pristine tungsten (110) substrate, surface W atom (bonded to 10 W, and to Cl and Mo of the adsorbate; 0.1 Å above the adsorbate-free surface's top heavy atom; one of 2 alike) beside reacted MoCl5 (split into Cl2Mo (on W) and 3 × Cl (on W)), θ = 0.88 nm⁻²; r2SCAN on r2SCAN+rVV10 geometries (remark: other products may be lower); ground-state q_Bader(W) 0.27 e; Q_Bader of W (final state, incl. core-hole charge) -0.34 e